Computed values

prereaction complex for HF(g) + Si(OH)(OSiH3)3(g) → H2O(g) + SiF(OSiH3)3(g), singlet; second reactant: a molecular model of a lone silanol; surface modeled: silica
functional: r²SCAN-D4//ωB97X-D3(BJ)
remark: not checked against measurements
relative enthalpy at 298 K (vs. separated reactants): -34.0 kJ/mol

Ru(0001) (clean surface), full inhibitor layer of butanoic acid (bound by nPrCOOH → C4H7O2* + ½ H2), A = 1.57 nm², θ = 6.3 molecules nm⁻²
functional: r²SCAN+rVV10
mean d_O-Ru at the adsorbate-surface interface: 2.09 Å
mean qB of the largest adsorbed fragment of each molecule: -0.59 e
μ_cell(inhibited) − μ_cell(uninhibited), positive for the positive end outward: 1.49 e Å

pair of neutral Mg and V atoms in vacuum, collision treated classically, repulsive wall only, lowest state found, as a function of relative translational energy
functional: scalar-relativistic r²SCAN
remark: not checked against measurements
σm at 100 eV: 3.03 Å²
σm at 300 eV: 1.64 Å²
σm at 1000 eV: 0.730 Å²
σm at 3000 eV: 0.327 Å²

Σ11 (110) twist grain boundary in bcc W
functional: PBEsol + Landauer transport
remark: the same calculation in r2SCAN missed its lab check
RA: 1.69 fΩ m²
mean electron reflectivity: 60.0 %
Landauer conductance per unit area: 0.3546 ×10¹⁵ S/m²

bare Si(100), with buckled dimers (p(2×2)), C atom (in C6H15O3Si; bonded to 2 H, O and C; one of 2 alike) of reacted Si(OEt)4 (split into C6H15O3Si (on Si) and C2H5O (on Si)), coverage 0.85 per nm²
functional: PBEsol ΔSCF on r²SCAN+rVV10 geometries
remark: not checked against measurements; other products may be lower; less sure, as electrons probably drifted into a level that the hole pulls down
core-level C 1s binding-energy shift (relative to C bonded to 2 H, O and C in gaseous Si(OEt)4): 0.77 eV

dissociation of adsorbed TaI5 into TaI4* and I* on Si-terminated TaSi2(10-12)
functional: harmonic transition-state theory on RPBE//rev-vdW-DF2
remark: the saddle has no imaginary mode on a rigid slab; the saddle is mainly another motion than the bond's breaking; further bonds break past the saddle
log10 of the forward rate constant in s⁻¹ at 200 °C: 11.3
log10 of the forward rate constant in s⁻¹ at 300 °C: 11.5
log10 of the forward rate constant in s⁻¹ at 400 °C: 11.7
base-10 logarithm of the reactive sticking coefficient at 300 °C: -0.4

Ge-substituted β-Ga2O3 (C2/m, Ge on Ga sites, Ge/(Ge+Ga) = 4.17 at.%, 1.6×10²¹ cm⁻³), neutral impurity under periodic boundary conditions, site surrounded by 4 O, site-symmetry group m (Cs), cell held at the undoped r2SCAN lattice, without spin-orbit coupling
functional: TASK on r²SCAN geometries
remark: not checked against measurements; another form is close in energy, and other methods may prefer it
root-mean-square matrix element for electron scattering by dopants, multiplied by the cell volume, at wavevector transfer 0.67 Å⁻¹ and 1.21 eV from the band edge: 82 eV Å³

α-cristobalite SiO2(101) surface with 4.9 NH2/nm², band of the N-H stretch of weakly hydrogen-bonded NH2 bonded to Hf and Si (one mode per cell) at the reacting site after the step N-H* + Hf(NEtMe)4 → N-Hf(NEtMe)3* + HNEtMe, in-plane cell area of 1.6 nm²
functional: r²SCAN+rVV10
remark: not checked against measurements; one of several forms of this termination; the product may have lower forms
IIR per cell (E ⊥ surface): 2.9 km/mol